Computed values

Task: estimate the r²SCAN result for Pt₂Li₇As₃ (P3m1, No. 156).
Answer: bulk modulus B 71 GPa

Q: What does HSE give for SrF₂ (P4/nmm, No. 129)?
A: The calculated band gap is 8.73 eV.

Q: What does HSE give for Sr2AuBi (Fm-3m)?
A: The calculated minimum direct energy gap is 0.65 eV.

Task: estimate the PBE+U result for CrAsO₄ (P2₁/c, No. 14).
Answer: cell volume per atom 9.9 Å3/atom